Simulation summary

Compound  Space group  Case  Functional  Remark  Result
isolated Mn⁰–Cu⁰ atom pair  -  in the lowest electronic state located  scalar-relativistic r2SCAN  -  highest occupied orbital energy (0.6 Å apart) -2.56 eV; highest occupied orbital energy (0.7 Å apart) -4.35 eV; highest occupied orbital energy (0.8 Å apart) -4.39 eV; highest occupied orbital energy (0.9 Å apart) -4.33 eV; highest occupied orbital energy (1 Å apart) -4.15 eV; highest occupied orbital energy (1.1 Å apart) -3.73 eV
an extra Ru atom in amorphous SiOₓ with x = 1.5  -  charge 0, mean over cells  DFT (r2SCAN)  not checked against measurements; the glass is a bond-switching model; an electronic state is unsure; may be too low, as a lower state was found  barrier to migrate 10 Å from its lowest site 4.39 eV
amorphous In-Ga-Zn-O (In:Ga:Zn = 1:1:4)  -  O atom (of a hydroxyl; neighbours Ga at 1.94 Å (which has 5 O), Zn at 2.03 Å (4 O); H at 0.968 Å; 0.97 Å from the defect) at interstitial H (charge +1; as a hydroxyl; nearest metals Ga at 2.5 Å, Zn at 2.5 Å, Zn at 2.6 Å, Zn at 2.7 Å and In at 2.8 Å), broadened by 1 eV, energy scale aligned to the experimental peak of ZnO  r2SCAN with half a core hole  such values missed their lab check; a learned potential made the glass  onset of the O K-edge absorption (where the cross-section reaches 0.25 Mb) 533.84 eV; centroid of the O K-edge absorption (over 528 to 548 eV) 540.35 eV; peak energy of the O K-edge absorption (1st of 4 peaks) 536.6 eV; peak energy of the O K-edge absorption (2nd of 4 peaks) 538.6 eV; peak energy of the O K-edge absorption (3rd of 4 peaks) 541.7 eV; peak energy of the O K-edge absorption (4th of 4 peaks) 543.9 eV
TiN  Fm-3m  substrate-free layer, 3.06 nm thick, parallel to the (111) plane, 25-layer slab, Ti-terminated on both sides  RPBE on rescaled r2SCAN geometries  -  density of states at the Fermi level 0.456 states/(eV atom)
aqueous [Ga(C2H3O2)(H2O)5]²⁺  -  octahedral, singlet, ligand bound by 1 carboxyl O; ligand, in any protonation state: acetate  B3LYP-D4/C-PCM with no outer waters  -  highest harmonic wavenumber 3794 cm-1
cleavage of the Si–N bond of the silicon nitride cluster model Si(NH$_{2}$)$_{2}$(OH)-NHSiH$_{3}$ by HCl in aqueous solution  -  associative mechanism, 3 additional explicit waters, preformed etchant complex at 1 mol/L  r2SCAN-D4/SMD//B3LYP-D4  this method missed its lab check; the change with temperature is unreliable; probably overstates the barrier, as another protonated group would leave first; ωB97M-V's Si-N barriers are far below those from measured etch rates  log10 of the Eyring rate per bond in s⁻¹ (80 °C, 1 mol/L of preassociated etchant) -3.3
surface-bound TiCl$_{2}$ on aluminum-terminated Al$_{3}$Ti(110)  -  -  RPBE//rev-vdW-DF2  the same calculation in rev-vdW-DF2 missed its lab check  formation energy (against Ti(s), HCl(g) and H2(g)) -3.06 eV
CO adsorbed on bare Pt(111)  -  coverage 0.94 per nm², intact  r2SCAN+rVV10  this method missed its lab check  adsorption energy (negative if bound) -2.11 eV
In at the Σ5 (310)[001] symmetric tilt grain boundary in fcc Cu  -  substituting for Cu 1.6 Å from the boundary plane, one solute atom per 0.81 nm²  DFT (r2SCAN)  this method missed its lab check  segregation energy from a substitutional site in bulk Cu (negative if bound) -0.37 eV
Ti$_{2}$ReB$_{2}$  P4/mbm  structure optimized with r2SCAN  hybrid DFT (HSE06)  -  mean Fermi velocity 6.82 ×10⁵ m/s
Ta(CH3)2(NH2)Cl2 adsorbed on N-terminated ε-TaN(10-11)  -  -  r2SCAN+rVV10//rev-vdW-DF2  the same calculation in rev-vdW-DF2 missed its lab check; some starts fell apart, so it may be short-lived  formation energy (against Ta(s), CH4(g), HCl(g), NH3(g) and H2(g)) -4.92 eV
β-Si3N4(0001) with 6.0 NH2 and 6.0 NH per nm²  -  band of the scissor of NH2 bonded to Si (4 modes per cell) at the reacting site after the step Mo(CO)6 → Mo(CO)5* + CO, 1.5 nm² cell  DFT (PBEsol)  such values missed their lab check in r2SCAN+rVV10; the product may have lower forms  harmonic wavenumber (intensity-weighted mean) 1469 cm-1
the gas-phase dissociation Ge(O)Me⁺ → GeMe⁺ + O  -  -  ωB97M-V//ωB97X-D3(BJ)  not checked against measurements  dissociation energy at 0 K 3.38 eV
SiH3(NEt2) adsorbed on bare C54-TiSi2(001)  -  non-dissociative adsorption, θ = 0.64 nm⁻²  rev-vdW-DF2  not checked against measurements; the thin slab distorts; the surface is metastable, as it has a lower form; a bond of the surface opens  adsorption energy (negative if bound) -1.47 eV
W(NtBu)2(NMe2)2 adsorbed on hydroxylated hexagonal La2O3(0001), with 10.0 OH per nm²  -  non-dissociative adsorption, θ = 0.83 nm⁻²  ωB97M-V//r2SCAN+rVV10  not checked against measurements; one of several forms of this termination; the surface is metastable, as it has a lower form; a bond of the surface opens  adsorption energy (negative if bound) -1.44 eV
gaseous (CH3)2SiNH  -  -  ωB97M-V//ωB97X-D3(BJ)  not checked against measurements; the ion is at best metastable  adiabatic electron affinity -0.02 eV
Lu$_{3}$Ni$_{6}$Si$_{2}$  Im-3m  structure optimized with r2SCAN  hybrid DFT (HSE06)  -  mean Fermi velocity 4.17 ×10⁵ m/s
amorphous In-Ga-Zn-O (In:Ga:Zn = 2:1:3)  -  O atom (of a hydroxyl; neighbours Zn at 1.89 Å (which has 4 O), Zn at 2.04 Å (5 O), In at 2.30 Å (6 O); H at 0.970 Å; 0.97 Å from the defect) at interstitial H (charge +1; as a hydroxyl; nearest metals Zn at 2.3 Å, Zn at 2.4 Å, Ga at 2.5 Å, In at 2.9 Å and In at 2.9 Å)  HSE06 ΔSCF on r2SCAN geometries  a learned potential made the glass; without the cell's charged background, about 0.2 eV higher per unit of positive charge  core-level O 1s binding-energy shift (relative to its element's mean in the defect-free film) 1.53 eV
Si(111) with one H bonded to every outermost Si atom  -  etch step (*Si)SiH2F + HCl(g) → *SiH + SiH2ClF(g) (HCl breaking the last Si-Si back bond), surface area of 1.15 nm² per cell  r2SCAN+rVV10  not checked against measurements  adsorption energy before reaction (negative if bound) -0.21 eV; reaction energy (from the separated reactants to the separated products) -0.83 eV; reaction energy (from the separated reactants to the adsorbed products, before desorption) -1.00 eV; desorption energy of the gaseous product 0.17 eV
gaseous Ru(CO)4(thf)  -  name: tetracarbonyl(tetrahydrofuran)ruthenium  binary-encounter-Bethe (BEB) theory on Hartree-Fock orbitals with an ωB97M-V threshold  not checked against measurements; Hartree-Fock's electronic state may differ from DFT's  peak total electron-impact ionization cross section 26.0 Å²; electron energy at the peak of the ionization cross section 88 eV
the gas-phase reaction BF3(NMe3) → BF3 + NMe3  -  -  ωB97M-V//PBE0-D3(BJ)  this method missed its lab check  bond dissociation enthalpy at 298 K 122.1 kJ/mol; Gibbs energy of reaction at 298 K and 1 bar 70 kJ/mol; Gibbs energy of reaction at 500 K and 1 bar 34 kJ/mol; Gibbs energy of reaction at 700 K and 1 bar 0.0 kJ/mol
InP  F-43m  (111) ISF, 2% in-plane biaxial tension (strain), periodic images 47 Å apart  HSE06 on r2SCAN geometries  not checked against measurements; a shift away from the gap comes only from the repetition  computed band gap narrowing -0.021 eV; valence band edge relative to the perfect crystal's -0.007 eV; conduction band edge relative to the perfect crystal's 0.014 eV
Ta  Im-3m  Be$_\text{Ta}$  r2SCAN + defect scattering theory  -  residual resistivity in the dilute limit 5.15 μΩ cm per at.%
aqueous Si-N scission with F⁻ as the etching species (Si(CH$_{3}$)(NH$_{2}$)$_{2}$-NHSiH$_{3}$ cluster for SiCN)  -  3 additional explicit H₂O, etchant at 1 mol L⁻¹, associative reaction path  ωB97M-V/SMD//B3LYP-D4  this method missed its lab check; in ωB97M-V/SMD it lies below a neighboring minimum, so is no barrier from that side  Gibbs energy of the third transition state relative to the separated reactants (Si-N breaks, 25 °C) 73.5 kJ/mol
adlayer of Cp on Ni/Si-terminated NiSi(010) (axes b < a < c)  -  in-plane cell area 1.16 nm²  rev-vdW-DF2  a forced packing, past saturation  work function (4.3 per nm²) 3.81 eV; mean Bader charge per adsorbate (4.3 per nm²) -0.96 e
low-density a-InGaZnO$_{4}$ (ρ = 5.24 g/cm³)  -  O atom (neighbours Ga at 1.83 Å (which has 4 O), Ga at 1.85 Å (4 O), Zn at 1.94 Å (4 O)), sample 6, generated by quenching, no defect introduced  HSE06 ΔSCF on r2SCAN geometries  not checked against measurements; a learned potential made the glass  core-level O 1s binding-energy shift (relative to its element's mean in the defect-free film) 0.20 eV
gas-phase RhF$_{6}$ + AlH$_{3}$ ligand-exchange product complex before dissociation into RhHF$_{5}$ and AlH$_{2}$F  -  quartet spin state  r2SCAN-D4//ωB97X-D3(BJ)  not checked against measurements  enthalpy at 298 K relative to the separated reactants -548.5 kJ/mol
AlN(10-10) slab with a single H adsorbed on every top-layer N and a single NH$_{2}$ on every top-layer Al  -  band of the symmetric N-H stretch of hydrogen-bonded NH2 bonded to Al (one mode per cell) at the reacting site after the step N-H* + Hf(NMe2)4 → N-Hf(NMe2)3* + HNMe2, in-plane cell area of 0.9 nm²  rev-vdW-DF2  the product may have lower forms  mean length of the stretching bonds 1.027 Å
amorphous SiO2 with 4.1 OH per nm²  -  reaction PH2(tBu) → C4H10P* + H* (by P-H scission, with the H going to the surface's O, opening one of the surface's Si-O bonds; PH2(tBu) = (tert-butyl)phosphine), 1.45 nm² cell  r2SCAN+rVV10  not checked against measurements; one patch of a glass that a learned potential made; the slab has a lower form  reaction energy (from the separated reactants to the adsorbed products) 0.43 eV
a free-standing (011) film of 7 cation layers cut from polar orthorhombic (Pca21) Hf0.5Zr0.5O2  -  polar axis c, Hf and Zr in alternate planes, bare  PBEsol on r2SCAN+rVV10 geometries  not checked against measurements  energy of the crystal that it was cut from relative to the bulk monoclinic (P21/c) phase 55.2 meV per cation
the gas-phase oxidative addition Ru(CO)3 + CH4 → RuH(CH3)(CO)3  -  -  ωB97M-V//ωB97X-D3(BJ)  -  Eckart tunneling factor at the highest transition state (100 °C) 1; Eckart tunneling factor at the highest transition state (200 °C) 1; Eckart tunneling factor at the highest transition state (300 °C) 1; Eckart tunneling factor at the highest transition state (400 °C) 1
clean Si(001)-2×1, with its top layer of Ge  -  reaction GaCH3(g) → GaCH3* (adsorption of a growth species), in-plane supercell area of 2.36 nm²  r2SCAN+rVV10  its k-points omit Γ, so the gap may be too wide  highest occupied level of the slab (before adsorption, relative to vacuum) -5.35 eV; lowest unoccupied level of the slab (before adsorption, relative to vacuum) -4.47 eV; highest occupied level of the slab (with the molecule adsorbed, relative to vacuum) -5.12 eV; lowest unoccupied level of the slab (with the molecule adsorbed, relative to vacuum) -4.30 eV